Compound	Symmetry	Case	Theory	Remark	Highest zone-center phonon frequency [cm⁻¹]
La2FeZnO6	R-3	-	PBEsol	without LO-TO splitting	682
WMo2	Fmmm	on the lattice of NbMo2	PET-OMAD-S (machine-learned potential)	without LO-TO splitting	219
AgCoZnGa	F-43m	-	HSE06	without LO-TO splitting	171
Cd$_2$Ge$_2$AsP$_3$	#5	+2% uniaxial strain along [100]	PET-OMat-S (machine-learned potential)	without LO-TO splitting	344
AlGa$_3$P$_2$As$_2$	#156	+2.4% uniaxial strain along [1-100], other dimensions held	PBEsol	without LO-TO splitting	406
CaK$_2$H$_3$F	#71	-1% biaxial strain in the (001) plane	PET-MAD-S 1.6 (machine-learned potential)	without LO-TO splitting	1353
full-Heusler SnCo$_2$Mn	-	-	SevenNet-l3i5 (machine-learned potential)	without LO-TO splitting	205
CuLuSi	#186	+2% biaxial strain in the (0001) plane	r2SCAN	without LO-TO splitting	305